DFT results

- Mg3Y3CuZn2(10-10) surface (P-62m, no. 189), 12.8 Å thick: HSE06 hybrid DFT (remark: doubtful: it includes the strain energy of another functional's geometry) surface energy γ 1.28 J/m2
- Cu2HgGeS3Se(010) surface (Cm, no. 8), 7.8 Å thick: r2SCAN meta-GGA surface energy γ 0.48 J/m2
- r-TiAl2, Sb(Al) defect (next to 8 Al and 4 Ti), 1 out of 16: DFT (PBEsol) lattice parameter a 3.962 Å, lattice parameter c 24.29 Å, average bond length at the dopant site (12 nearest neighbors) 2.851 Å, volumetric strain based on volume per atom 2.138 %
- Pd3Se (Cmcm), (110) surface, 4.5 Å film: r2SCAN+SOC work function 4.59 eV
- TaMnFeSn(110) surface (F-43m, no. 216), 10.7 Å thick: r2SCAN+rVV10 net spin moment 1.19 μB per atom
- Zr2AlC (R-3m), (11-20) surface, 6.6 Å film: r2SCAN+SOC calculated bandgap 0.00 eV
- cubic perovskite SrFeO3 (Pm-3m), Mg substituting for Sr, 1 in 7: HSE06 hybrid DFT cell spin magnetic moment 28 μB, maximum atom-resolved spin moment 3.637 μB
- HfGe3Si2N8 (C2/m, no. 12), neutral Si(Ge) defect (6-fold site), 28 atoms per supercell, pure elements as reference: r2SCAN meta-GGA E_form -2.39 eV
- Fe7Co2(0001) surface (P-3m1, no. 164), 21.8 Å thick: HSE06 hybrid DFT (remark: doubtful: the cells may be in different spin or electronic states, so their differences needn't come from the stated change) average DOS within approximately ±0.2 eV of the Fermi level 0.248 states/eV per atom, electron spin polarization in an energy window around E_F -28.66 %, maximum atom-resolved spin moment 3.166 μB
- VIn2AlO6 (R3, no. 146), neutral vanadium-on-indium antisite (site 2 of 2), 40 atoms/cell: r2SCAN meta-GGA calculated widest band gap in the vicinity of the Fermi level 0.656 eV, calculated energy gap between occupied and unoccupied states 0.656 eV
- Fe2RuNi2Cu (C2, no. 5): HSE06 hybrid DFT (remark: doubtful: it includes the strain energy of another functional's geometry) energy relative to the composition-weighted average of Ru3Ni2Cu and Fe3Ni2Cu in their C2 forms 27.03 meV atom⁻¹
- AlPSiS (P3m1, no. 156), nanosheet, 1 monolayer: DFT-LDA reciprocal of the direction-averaged inverse hole effective mass 2.048 mₑ
- Li2Nb2Se3S (P3m1), (11-20) surface, 6.9 Å film: r2SCAN+D3(BJ)-ATM electron affinity χ 4.09 eV
- Bi4Ta2O11 (P-1, no. 2), S(O) defect (site 4 of 11), 1 out of 22: r2SCAN+D3(BJ) calculated widest band gap in the vicinity of the Fermi level 3.025 eV, calculated energy gap between occupied and unoccupied states 3.025 eV
- SiN2 (Pa-3), B substituting for N, 1 in 16: HSE06 hybrid DFT calculated widest band gap in the vicinity of the Fermi level 3.039 eV, calculated energy gap between occupied and unoccupied states 1.274 eV, cell spin magnetic moment 2 μB
- Sc2CoSi2 (P4/mbm, no. 127), neutral Co(Si) defect, 30 atoms per supercell, pure elements as reference: r2SCAN meta-GGA E_form 2.11 eV